{"formula": "LaPd4Al", "sg": "Cmmm", "case": "point defect La_i^×, 36-atom cell, chemical potentials of the pure elements", "xc": "r2SCAN+SOC", "remark": "doubtful: it includes the strain energy of another functional's geometry", "defect formation energy [eV]": 2.1}
{"formula": "CsMgBr3", "sg": "P63/mmc", "case": "point defect Br_i^×, 30-atom cell, chemical potentials of the pure elements", "xc": "AM05", "remark": "doubtful: it includes the strain energy of another functional's geometry", "defect formation energy [eV]": 1.3}
{"formula": "Ge7SiC4", "sg": "P3m1", "case": "point defect v_C^× (site 1 of 4), 36-atom cell, chemical potentials of the pure elements", "xc": "r2SCAN", "defect formation energy [eV]": -3.0}
{"formula": "YPd2Si", "sg": "P63/mmc", "case": "neutral Y interstitial, 32-atom cell, from the pure elements", "xc": "HSE06", "remark": "doubtful: it includes the strain energy of another functional's geometry", "defect formation energy [eV]": 1.5}
{"formula": "Sr2Zn3Al5", "sg": "P-4m2", "case": "point defect Al_Zn^× (4-fold site), 30-atom cell, chemical potentials of the pure elements", "xc": "MACE-MPA-0 (machine-learned potential)", "defect formation energy [eV]": -0.2}
{"formula": "La8SnSb3Te4", "sg": "R-3m", "case": "point defect v_La^× (next to 3 Sb and 3 Te), 32-atom cell, chemical potentials of the pure elements", "xc": "r2SCAN", "defect formation energy [eV]": 3.1}
{"formula": "Sr3Ca3As4P2", "sg": "P-62m", "case": "point defect v_Sr^×, 36-atom cell, chemical potentials of the pure elements", "xc": "HSE06", "remark": "doubtful: it includes the strain energy of another functional's geometry", "defect formation energy [eV]": 4.7}
{"formula": "LaCrP2O8", "sg": "P-3", "case": "point defect v_P^×, 36-atom cell, chemical potentials of the pure elements", "xc": "r2SCAN+rVV10", "remark": "doubtful: it includes the strain energy of another functional's geometry", "defect formation energy [eV]": 11.7}
{"formula": "Ge9Si5", "sg": "Cm", "case": "neutral Si interstitial, 42-atom cell, Si-rich", "xc": "mBEEF", "remark": "doubtful: it includes the strain energy of another functional's geometry", "defect formation energy [eV]": 4.8}
{"formula": "Na4MgSi2Se6", "sg": "C2", "case": "point defect v_Se^× (site 1 of 3), 26-atom cell, chemical potentials of the pure elements", "xc": "optB86b-vdW", "remark": "doubtful: it includes the strain energy of another functional's geometry", "defect formation energy [eV]": 2.6}
{"formula": "NbRu2Pt", "sg": "P4/mmm", "case": "point defect Pt_Nb^×, 32-atom cell, chemical potentials of the pure elements", "xc": "PBEsol", "defect formation energy [eV]": 2.4}
{"formula": "La4GaSb", "sg": "C2/c", "case": "point defect La_Sb^×, 24-atom cell, chemical potentials of the pure elements", "xc": "r2SCAN+D4", "defect formation energy [eV]": 3.5}
{"formula": "Zn6S2Se3Te", "sg": "P-4m2", "case": "point defect v_S^×, 24-atom cell, chemical potentials of the pure elements", "xc": "HSE06", "defect formation energy [eV]": 3.6}
{"formula": "SrIr2Si2", "sg": "I4/mmm", "case": "neutral Si vacancy, 45-atom cell, from the pure elements", "xc": "r2SCAN-L", "remark": "doubtful: it includes the strain energy of another functional's geometry", "defect formation energy [eV]": 3.0}
{"formula": "Zn3SSeTe", "sg": "Imm2", "case": "neutral S vacancy, 30-atom cell, from the pure elements", "xc": "LDA", "remark": "doubtful: it includes the strain energy of another functional's geometry", "defect formation energy [eV]": 4.1}
{"formula": "LaCr6S8", "sg": "R-3", "case": "point defect B_i^×, 30-atom cell, chemical potentials of the pure elements", "xc": "LDA", "remark": "doubtful: it includes the strain energy of another functional's geometry", "defect formation energy [eV]": 2.0}
{"formula": "HfNb2V3N6", "sg": "P3m1", "case": "point defect Va_Hf^×, 48-atom cell, chemical potentials of the pure elements", "xc": "SevenNet-l3i5 (machine-learned potential)", "defect formation energy [eV]": 2.0}
{"formula": "ScHf5N5", "sg": "P-1", "case": "neutral Hf vacancy (site 3 of 3), 33-atom cell, from the pure elements", "xc": "BEEF-vdW", "remark": "doubtful: it includes the strain energy of another functional's geometry", "defect formation energy [eV]": 2.9}
{"formula": "Ag7Cu2", "sg": "C2/m", "case": "point defect B_i^×, in the copper-rich limit, using a cell of 36 atoms", "xc": "PBEsol", "defect formation energy [eV]": 1.5}
{"formula": "PtPd4Se8", "sg": "R-3m", "case": "point defect v_Pt^×, 52-atom cell, chemical potentials of the pure elements", "xc": "rev-vdW-DF2", "remark": "doubtful: it includes the strain energy of another functional's geometry", "defect formation energy [eV]": -0.2}
{"formula": "Ag3As2O8", "sg": "P-1", "case": "neutral Ag vacancy (4-fold site), 26-atom cell, from the pure elements", "xc": "LDA", "remark": "doubtful: it includes the strain energy of another functional's geometry", "defect formation energy [eV]": 2.3}
{"formula": "Al5PAs2Sb2", "sg": "R3m", "case": "neutral Sb-on-P antisite, 70-atom cell, from the pure elements", "xc": "LDA", "remark": "doubtful: it includes the strain energy of another functional's geometry", "defect formation energy [eV]": 0.4}
{"formula": "ScRuNiSi2", "sg": "I-4m2", "case": "point defect Si_Ni^×, 25-atom cell, chemical potentials of the pure elements", "xc": "OFR2", "remark": "doubtful: it includes the strain energy of another functional's geometry", "defect formation energy [eV]": 1.5}
{"formula": "Sc4SnC2Se", "sg": "P-6m2", "case": "neutral Sc vacancy (site 2 of 2), 32-atom cell, from the pure elements", "xc": "PBEsol", "defect formation energy [eV]": 5.8}
{"formula": "SnPtSSe3", "sg": "P3m1", "case": "point defect H_i^×, 24-atom cell, chemical potentials of the pure elements", "xc": "MACE-MPA-0 (machine-learned potential)", "remark": "doubtful: it includes the strain energy of another functional's geometry", "defect formation energy [eV]": 0.1}
{"formula": "W2Cr2CN3", "sg": "P-6m2", "case": "point defect C_i^×, 32-atom cell, chemical potentials of the pure elements", "xc": "PBEsol", "defect formation energy [eV]": 3.4}
{"formula": "WMoS3Te", "sg": "R3m", "case": "neutral Te vacancy, 54-atom cell, from the pure elements", "xc": "LDA", "remark": "doubtful: it includes the strain energy of another functional's geometry", "defect formation energy [eV]": 1.3}
{"formula": "CsNiBr3", "sg": "P63/mmc", "case": "point defect H_i^×, 30-atom cell, chemical potentials of the pure elements", "xc": "PBEsol", "defect formation energy [eV]": 0.5}
{"formula": "Ba2S", "sg": "P4/nmm", "case": "point defect v_Ba^× (13-fold site), in the sulfur-rich limit, using a cell of 24 atoms", "xc": "PET-OMat-S (machine-learned potential)", "defect formation energy [eV]": -1.3}
{"formula": "Sc2MnAgC", "sg": "P4/mmm", "case": "point defect v_Ag^×, 30-atom cell, chemical potentials of the pure elements", "xc": "r2SCAN+rVV10", "remark": "not the ground state", "defect formation energy [eV]": 2.0}
{"formula": "Ti4NbMo3C4", "sg": "R3m", "case": "point defect Mo_Ti^× (site 1 of 2), 24-atom cell, chemical potentials of the pure elements", "xc": "LDA", "remark": "doubtful: it includes the strain energy of another functional's geometry", "defect formation energy [eV]": 1.1}
{"formula": "MgCr5S8", "sg": "I-4m2", "case": "point defect Mg_i^×, 28-atom cell, chemical potentials of the pure elements", "xc": "HSE06", "remark": "doubtful: it includes the strain energy of another functional's geometry", "defect formation energy [eV]": -0.9}